* gaseous Mo(EtCp)(CO)2(NO), name: dicarbonyl(ethylcyclopentadienyl)(nitrosyl)molybdenum: G0W0@ωB97X-D3(BJ)//ωB97X-D3(BJ) (remark: not checked against measurements) binding energy of occupied level 13 (counted from the highest, with levels of like energy grouped) 16.2 eV, binding energy of occupied level 14 (counted from the highest, with levels of like energy grouped) 17.3 eV, binding energy of occupied level 15 (counted from the highest, with levels of like energy grouped) 18.2 eV, binding energy of occupied level 16 (counted from the highest, with levels of like energy grouped) 18.3 eV, binding energy of occupied level 17 (counted from the highest, with levels of like energy grouped) 18.5 eV, binding energy of occupied level 18 (counted from the highest, with levels of like energy grouped) 18.5 eV
* gaseous GeH(OMe)3, name: trimethoxygermane: G0W0@ωB97X-D3(BJ)//ωB97X-D3(BJ) (remark: not checked against measurements) binding energy of occupied level 13 (counted from the highest, with levels of like energy grouped) 22.2 eV, binding energy of occupied level 14 (counted from the highest, with levels of like energy grouped) 22.7 eV, binding energy of occupied level 15 (counted from the highest, with levels of like energy grouped) 30.6 eV, binding energy of occupied level 16 (counted from the highest, with levels of like energy grouped) 31.4 eV
* gaseous FeH2(CO)2, name: dicarbonyldihydridoiron: G0W0@ωB97X-D3(BJ)//ωB97X-D3(BJ) (remark: not checked against measurements) binding energy of occupied level 13 (counted from the highest, with levels of like energy grouped) 35.6 eV
* gaseous RhOBr2, name: dibromooxorhodium: G0W0@ωB97X-D3(BJ)//ωB97X-D3(BJ) (remark: not checked against measurements) binding energy of occupied level 13 (counted from the highest, with levels of like energy grouped) 13.6 eV, binding energy of occupied level 14 (counted from the highest, with levels of like energy grouped) 13.7 eV, binding energy of occupied level 15 (counted from the highest, with levels of like energy grouped) 14.4 eV, binding energy of occupied level 16 (counted from the highest, with levels of like energy grouped) 15.5 eV, binding energy of occupied level 17 (counted from the highest, with levels of like energy grouped) 15.9 eV, binding energy of occupied level 18 (counted from the highest, with levels of like energy grouped) 16.1 eV